First-principles data

When NaCaNi (space group P-3m1) is calculated with DFT-r2SCAN, the interband ε2 (3 eV) is 5.3 and the interband ε2 (5 eV) is 1.6.
We ran DFT-r2SCAN on HfZrCuGe₄ (space group Cmcm) and found that its interband ε2 (0.5 eV) is 38, its interband ε2 (0.75 eV) is 38, its interband ε2 (1 eV) is 44, its interband ε2 (1.25 eV) is 34, its interband ε2 (1.5 eV) is 31 and its interband ε2 (2 eV) is 27.
We ran DFT-r2SCAN on Mg3Ni2Ge3 (space group Cmcm) and found that its interband ε2 (0.5 eV) is 64, its interband ε2 (0.75 eV) is 50, its interband ε2 (1 eV) is 34, its interband ε2 (1.25 eV) is 22, its interband ε2 (1.5 eV) is 20 and its interband ε2 (2 eV) is 17.
We ran DFT-r2SCAN on Zr₃NiSi₂ (space group Pnma) and found that its interband ε2 (0.5 eV) is 58, its interband ε2 (0.75 eV) is 40, its interband ε2 (1 eV) is 34, its interband ε2 (1.25 eV) is 31, its interband ε2 (1.5 eV) is 24 and its interband ε2 (2 eV) is 19.
We ran DFT-r2SCAN on YNi4Pt (space group Cmmm) and found that its interband ε2 (3 eV) is 13 and its interband ε2 (5 eV) is 6.0.
When YAgO (space group P4/nmm) is calculated with DFT-r2SCAN, the interband ε2 (0.5 eV) is 20, the interband ε2 (0.75 eV) is 35, the interband ε2 (1 eV) is 62, the interband ε2 (1.25 eV) is 20, the interband ε2 (1.5 eV) is 9.5 and the interband ε2 (2 eV) is 7.1.
We ran DFT-r2SCAN on Sr₄PtAg₃ (space group Pmm2) and found that its interband ε2 (3 eV) is 5.7 and its interband ε2 (5 eV) is 2.8.
We ran DFT-r2SCAN on BaNiCuP₂ (space group I4̄m2) and found that its interband ε2 (0.5 eV) is 48, its interband ε2 (0.75 eV) is 26, its interband ε2 (1 eV) is 14, its interband ε2 (1.25 eV) is 7.8, its interband ε2 (1.5 eV) is 5.7 and its interband ε2 (2 eV) is 4.9.
When La₂NiPt₄Ga₃ (space group P4̄m2) is calculated with DFT-r2SCAN, the interband ε2 (0.5 eV) is 97, the interband ε2 (0.75 eV) is 52, the interband ε2 (1 eV) is 40, the interband ε2 (1.25 eV) is 32, the interband ε2 (1.5 eV) is 28 and the interband ε2 (2 eV) is 15.
We ran DFT-r2SCAN on Y₂MgFe₂ (space group P4/mbm) and found that its interband ε2 (3 eV) is 11 and its interband ε2 (5 eV) is 4.3.
When V4GaC2S (space group P-6m2) is calculated with DFT-r2SCAN, the interband ε2 (0.5 eV) is 78, the interband ε2 (0.75 eV) is 51, the interband ε2 (1 eV) is 48, the interband ε2 (1.25 eV) is 29, the interband ε2 (1.5 eV) is 22 and the interband ε2 (2 eV) is 18.
When ThMn₂Ge₂ (space group I4/mmm) is calculated with DFT-r2SCAN, the interband ε2 (3 eV) is 14 and the interband ε2 (5 eV) is 11.